Compound; Symmetry; System; Theory; Result
Pt3NiAl4; P4/mmm; neutral vacant Ni site (Va_Ni), supercell of 32 atoms; HSE06 hybrid DFT; density of states within about 0.4 eV of the Fermi level 0.302 states/eV per atom
Zr3PtNiAuZn3; P3; -; r2SCAN meta-GGA; density of states within about 0.4 eV of the Fermi level 0.564 states/eV per atom
Ti2FeCoSb2; R3m; neutral vacant Sb site (Va_Sb) (next to 1 Co and 3 Fe), supercell of 24 atoms; DFT-LDA; density of states within about 0.4 eV of the Fermi level 0.530 states/eV per atom
B1 ZrN; -; substitutional vanadium impurity at the Zr site, 12.5% V-doped; rSCAN; "density of states within about 0.4 eV of the Fermi level 0.279 states/eV per atom; spin polarisation near the Fermi level -9.72 %; net spin moment of the cell 1.68 μB; largest spin moment on one atom 1.989 μB"